Calculated properties

Within RPBE//rev-vdW-DF2, SiH3Cl* → SiH3* + Cl* on Co/Si-terminated CoSi(100) with 0.6 iPr-dad per nm² (1.56 nm² cell, iPr-dad: 1,4-diisopropyl-1,4-diazabutadiene) (remark: not checked against measurements; it may split as it lands) is found to have an energy change of the surface reaction, each species adsorbed on its own of -0.10 eV.
Within ωB97M-V//ωB97X-D3(BJ), the gas-phase dissociation Ga(NH2)(NHtBu)2 → Ga(NH2)(NHtBu) + NHtBu (remark: not checked against measurements) is found to have a BDE at 0 K of 3.57 eV.
Within HSE06 ΔSCF on r2SCAN geometries, the vacancy-vacancy pair (V_Se–V_Zn) in ZnSe (charge -2, atom: Zn with 4 Se at 2.38 to 2.49 Å, 3.9 Å from the defect) (remark: such values missed their lab check, which had only other elements) is found to have a Zn 2p BE shift vs. pristine crystal of -0.82 eV.
An ordered monolayer of the carboxylic acid C9H18O2 (R-COOH → RCOO* + ½ H2, R = octyl) on bare β-Mo2N-type tetragonal W2N(001) (1-molecule cell, 5.46 molecules/nm²) was studied in r2SCAN+rVV10 on rev-vdW-DF2 geometries (remark: this kind of calculation missed its lab check; such changes were mostly too negative), where its WF shift vs. uncoated substrate equals -1.50 eV.
a slab model of the monoclinic HfO2 (001) surface (P21/c, free-standing, 6 cation layers) (2×1, bare, 2 Sc for Hf and 1 O vacancy per cell (53 Å²), dopants in the cation layer just beneath the outermost one) was studied in one-shot HSE06 on r2SCAN+rVV10 orbitals and geometries (remark: not checked against measurements), where its Sc solution energy with bixbyite Sc2O3 as source and monoclinic HfO2 as sink equals 0.654 eV per Sc.
The yttrium-vacancy pair (Y_Zr–V_O) in baddeleyite (ZrO2) (charge 0, spin 1/2, on the O site with 3 Zr at a mean 2.09 Å, about C1 symmetry, nucleus: Zr with 6 O at 2.04 to 2.26 Å, with the most spin) was studied in r2SCAN on HSE06 geometries (remark: hardly checked against measurements for such a metal; much of the isotropic part may be the PAW potential's error; the isotropic part is numerically unsure by about 3 MHz; the orbital term is left out, and may be large; the isotropic part lacks core polarization; in a test radical the isotropic part was over 25% off the all-electron value), where its isotropic component of the ⁹¹Zr hyperfine tensor equals -84.9 MHz.
The etch step (*O)2SiF2 + CF3(g) → (*O)SiF2• + *OCF3 (CF3• breaking the Si-O back bond, from the O side; once the site has reacted with 1 HF) on fluorine-covered α-cristobalite SiO2(101) at 4.9 F atoms/nm² (in-plane cell area of 1.63 nm²) was studied in RPBE//r2SCAN+rVV10 (remark: r2SCAN+rVV10 missed its lab check on barriers; a lower path may exist; other bonds change too; semilocal DFT tends to lower or remove radicals' barriers), where its E(TS) − E(adsorbed reactants) equals 2.83 eV, its E(TS) − E(separated reactants) equals 3.02 eV, its E_a (reverse) equals 2.35 eV and its overall energy barrier (largest rise from any state to a later one) equals 3.02 eV.
Within LAK on r2SCAN geometries, an O atom (bonded to 1 In and 3 Zn; 3.83 Å from the defect) at an O vacancy holding two H (charge +2; as one H on metal and a hydroxyl; the missing O was bonded to 4 Zn; nearest metals Zn at 1.9 Å, Zn at 2.0 Å, Zn at 2.2 Å, Zn at 2.4 Å and Zn at 2.7 Å) in In-Zn-O in the amorphous phase (In:Zn at. ratio 1:5) (remark: such values missed their lab check; a learned potential made the glass) is found to have a ¹⁷O quadrupole coupling C_Q (eQV_zz/h) of 2.49 MHz.
The complex formed by a gold substitutional and an interstitial vanadium atom in Si (charge -1, spin 3/2, about C3v symmetry, nucleus: Si with 4 Si at 2.32 to 2.43 Å and 1 V at 2.49 Å, 2.49 Å from the atom with the most spin, mean of 3 alike) was studied in HSE06 hybrid DFT (remark: sensitive to the k-mesh), where its local spin population from Voronoi analysis equals 0.071 electrons, its l = 0 projected spin population in the atom's PAW sphere equals -0.006 electrons, its N_p↑ − N_p↓ in the atom's PAW sphere equals -0.001 electrons and its d contribution to the site's PAW-sphere spin magnetisation equals 0.014 electrons.
Within RPBE on r2SCAN geometries, vacancy-assisted titanium migration in ScAl (space group No. 221) (replacing aluminum, with an aluminum-site vacancy as its partner) (remark: not checked against measurements; the whole cell distorts, so it may depend on the cell's size; an upper bound; activation energies built on it missed their lab check) is found to have a migration barrier in all three dimensions of 2.59 eV and a maximum saddle-point energy of the dopant-moving jumps, with the lowest dopant–vacancy pair as zero of 1.66 eV.
an adlayer of cod on Al/Cu-terminated θ-CuAl2(101) (1.41 nm² cell, cod: 1,5-cyclooctadiene) was studied in optB88-vdW//rev-vdW-DF2 (remark: not checked against measurements; at best metastable in rev-vdW-DF2; a forced packing, past saturation), where its E_ads per adsorbate at 4.3 nm⁻² (average, negative = bound) equals -0.03 eV.
Within transition-state theory on PBEsol, a single sulfur atom on the (100) face of palladium (remark: the same calculation in r2SCAN+rVV10 missed its lab check on barriers) is found to have a hop frequency per pathway in the easiest direction at 25 °C of 2e-11 s⁻¹, a hop frequency per pathway in the easiest direction at 100 °C of 1e-06 s⁻¹, a hop frequency per pathway in the easiest direction at 250 °C of 0.24 s⁻¹ and a hop frequency per pathway in the easiest direction at 400 °C of 230 s⁻¹.